First-principles data

At the HSE06+SOC level, electrons in CsTaB2O6 in Pmn21 shows a thermopower at 600 K for a doping level of 1e+18 cm⁻³ of -586 μV K⁻¹, a thermopower at 600 K for a doping level of 1e+19 cm⁻³ of -390 μV K⁻¹, a thermopower at 600 K for a doping level of 1e+20 cm⁻³ of -211 μV K⁻¹ and a thermopower at 600 K for a doping level of 1e+21 cm⁻³ of -76 μV K⁻¹.